DFT results

According to r²SCAN+rVV10, SrCa3Sb4S8F4 (P1, No. 1) has a ρ of 4.03 g/cm3, an energy above the lowest-energy combination of other phases of 1 meV per atom and a cohesive energy of 4.36 eV per atom.